{"compound": "(2×1) oxygen-covered W(110) surface (½ ML in threefold sites)", "system": "reaction HfCl4 → HfCl3* + Cl* at a full inhibitor layer of (dimethylamino)trimethylsilane (bound by SiMe3(NMe2) → SiC3H9* + C2H6N*; 1.2 per nm²), less one molecule per cell,, 1.70 nm² surface unit cell", "method": "r2SCAN+rVV10", "Bader charge of the reacting W atom at the transition state [e]": 0.55, "Bader charge of the reacting O atom at the transition state [e]": -1.27, "Bader charge of the reacting Hf atom at the transition state [e]": 2.51, "Bader charge of the reacting Cl atom at the transition state [e]": -0.63}